Computed values

With B3LYP-D4/C-PCM, we obtain for the aqueous cleavage of the In-As bond of In(OH)2(H2O)-AsH2 (a cluster model of InAs) by water (3 further explicit waters, in pure water, hydrolysis) (remark: this method missed its lab check; the metal has fewer neighbors than in many solids, so may react far more easily than its film; the metal may hold too few waters; ωB97M-V's barriers on metals are below measured ones) a G(top) − G(bottom) at 25 °C for the two points that set the ωB97M-V barrier of 93.0 kJ/mol. Calculations on H3PO4-assisted hydrolysis of the Si–O bond in the SiO2 cluster model Si(OSiH3)2(OCH3)-OSiH3 in aqueous solution (3 further explicit waters, etchant at 1 mol/L, associative path) with B3LYP-D4/C-PCM (remark: this method missed its lab check) yield a G(top) − G(bottom) at 25 °C for the two points that set the ωB97M-V barrier of 92.3 kJ/mol. With B3LYP-D4/C-PCM, we obtain for the aqueous oxidation of the Si-C bond of SiF3-CH3 (a cluster model of a low-k organosilicate) by HO2⁻ (3 further explicit waters, etchant at 1 mol/L, multistep oxidation) (remark: this method missed its lab check; B3LYP-D4 and ωB97M-V disagree, so the saddle may be misplaced) a G(top) − G(bottom) at 25 °C for the two points that set the ωB97M-V barrier of 102.8 kJ/mol. Calculations on the F⁻-mediated aqueous-phase reaction of H2O with the silicon cluster model SiH2(SiH3)-SiH3 that breaks the Si–Si bond (3 further explicit waters, etchant at 1 mol/L, direct path with no adduct) with B3LYP-D4/C-PCM (remark: this method missed its lab check; rough, as its top isn't a saddle) yield a G(top) − G(bottom) at 25 °C for the two points that set the ωB97M-V barrier of 123.1 kJ/mol.